Q: What does r²SCANh give for EuFCl in P4/nmm?
A: The highest spin moment of any atom is 6.624 Bohr magnetons.